First-principles data

| Formula | Symmetry | Case | Theory | Result | measured |
|---|---|---|---|---|---|
| H2NNa | C2, No. 5 | - | r2SCAN+D3 | density 1.67 g/cm³ | H2NNa (orthorhombic, Fddd): density 1.39 g/cm³ |
| Al2CaO6Si | P2_1/c, No. 14 | - | r²SCAN | density 3.44 g/cm³; energy above competing phases 24 meV/atom; cohesive energy 6.39 eV/atom | Al2CaO6Si (phase not stated): density 3.438 g/cm³ (298 K) |
| HgSr | Pm-3m, No. 221 | - | r²SCAN | density 7.68 g/cm³; energy above competing phases -72 meV/atom; states at Fermi level 0.60 per eV per atom | - |
| LaO(IO3) | P21/c | - | r2SCAN+rVV10 | density 5.94 g/cm³; energy above competing phases 55 meV/atom; cohesive energy 4.72 eV/atom | - |
| Pb2CuIn3S7 | Cm | - | r²SCAN | density 5.97 g/cm³; energy above competing phases 49 meV/atom; cohesive energy 3.53 eV/atom | - |
| F6Li3Y | R3, No. 146 | non-spin-polarized | r²SCAN | density 3.46 g/cm³; cohesive energy 5.02 eV/atom | - |
| Cu3SbTe4 | I-42m, No. 121 | - | r²SCAN | density 6.12 g/cm³; energy above competing phases 4 meV/atom; cohesive energy 3.00 eV/atom; states at Fermi level 0.26 per eV per atom | - |
| Ca3AsH3 | Pm-3m | - | r²SCAN | density 1.97 g/cm³; energy above competing phases 294 meV/atom; cohesive energy 2.95 eV/atom | - |
| Au3ClRb4 | Im-3m, No. 229 | - | r2SCAN+rVV10 | density 6.26 g/cm³; energy above competing phases 36 meV/atom; cohesive energy 2.74 eV/atom | - |
| BiCHo2 | P6_3/mmc, No. 194 | - | r²SCAN | density 10.29 g/cm³; energy above competing phases 28 meV/atom; states at Fermi level 0.26 per eV per atom | - |
| BeOs3Y2 | P6_3/mmc, No. 194 | - | r²SCAN | density 12.25 g/cm³; energy above competing phases 56 meV/atom; cohesive energy 6.32 eV/atom; states at Fermi level 0.65 per eV per atom | - |
| Br5LiSn2 | C2/c, No. 15 | - | r2SCAN+rVV10 | density 4.79 g/cm³; cohesive energy 3.04 eV/atom | - |
| ClCs2GeI3 | Cmc2_1, No. 36 | - | r2SCAN+rVV10 | density 4.14 g/cm³; energy above competing phases 11 meV/atom; cohesive energy 2.94 eV/atom | - |
| Zr2SiAs3 | P-4m2 | - | r²SCAN | density 6.49 g/cm³; energy above competing phases 33 meV/atom; cohesive energy 5.01 eV/atom; states at Fermi level 0.26 per eV per atom | - |
| FeNiSn | P63/mmc | - | r²SCAN | density 9.01 g/cm³; energy above competing phases 158 meV/atom; cohesive energy 4.18 eV/atom; states at Fermi level 0.54 per eV per atom | - |
| CoRuZr2 | Fm-3m, No. 225 | - | r²SCAN | density 8.35 g/cm³; cohesive energy 6.09 eV/atom; states at Fermi level 0.41 per eV per atom | - |
| B2O6U | C2, No. 5 | - | r2SCAN+rVV10 | density 5.25 g/cm³; energy above competing phases -12 meV/atom; cohesive energy 6.85 eV/atom | B2O6U (C2/c): density 5.1 g/cm³ (calculated from X-ray cell, X-ray diffraction) |
| In2PbS4Zr2 | P-3m1, No. 164 | - | r2SCAN+rVV10 | density 5.61 g/cm³; energy above competing phases 44 meV/atom; cohesive energy 4.79 eV/atom; states at Fermi level 0.49 per eV per atom | - |
| LiLuPd2 | Fm-3m | - | r²SCAN | density 9.57 g/cm³; energy above competing phases 27 meV/atom; cohesive energy 4.24 eV/atom; states at Fermi level 0.37 per eV per atom | - |
| AlCCl2NS | Pm, No. 6 | - | r2SCAN+rVV10 | density 2.14 g/cm³; energy above competing phases 190 meV/atom; cohesive energy 4.48 eV/atom | - |
| BH4Tl | P4/nmm, No. 129 | - | r2SCAN+rVV10 | density 5.36 g/cm³; energy above competing phases 3 meV/atom; cohesive energy 3.07 eV/atom | - |
| K2Mo5S6V | Pm, No. 6 | - | r2SCAN+rVV10 | density 4.65 g/cm³; cohesive energy 4.89 eV/atom; states at Fermi level 0.20 per eV per atom | - |
| Li6O4 | P3_1, No. 144 | - | r²SCAN | density 2.03 g/cm³; cohesive energy 3.80 eV/atom | - |
| Ag7Sn | P-6m2 | - | r²SCAN | density 10.08 g/cm³; energy above competing phases 10 meV/atom; cohesive energy 2.91 eV/atom; states at Fermi level 0.25 per eV per atom | - |
| Rb2Zn2TeS4 | C2/m | - | r2SCAN+rVV10 | density 3.82 g/cm³; cohesive energy 3.11 eV/atom | - |
| KMgNaO4Ti | I-4, No. 82 | - | GGA-PBEsol | density 2.83 g/cm³ | - |
| NaSbSe2 | Fd-3m | - | r²SCAN | density 4.89 g/cm³; energy above competing phases 37 meV/atom; cohesive energy 2.89 eV/atom | NaSbSe2 (β, NaCl type, high-temperature modification, Fm-3m): density 4.73 g/cm³ (X-ray density) |
| Ca3Cd3IrPt2 | P-62m, No. 189 | - | r²SCAN | density 8.79 g/cm³; energy above competing phases 52 meV/atom; cohesive energy 3.73 eV/atom; states at Fermi level 0.27 per eV per atom | - |
| C2IrY | P4/nmm, No. 129 | - | r²SCAN | density 9.71 g/cm³; energy above competing phases 271 meV/atom; cohesive energy 6.83 eV/atom; states at Fermi level 0.13 per eV per atom | - |
| AuKTe | Pmma, No. 51 | - | r2SCAN+rVV10 | density 6.13 g/cm³; energy above competing phases 13 meV/atom; cohesive energy 3.13 eV/atom | - |
| B2K2O6Sn | R-3m, No. 166 | - | r2SCAN+rVV10 | density 3.87 g/cm³; energy above competing phases -1 meV/atom; cohesive energy 5.53 eV/atom | - |
| half-Heusler RhSbTi | - | - | r2SCAN+rVV10 | density 8.03 g/cm³; energy above competing phases -268 meV/atom; cohesive energy 5.45 eV/atom | - |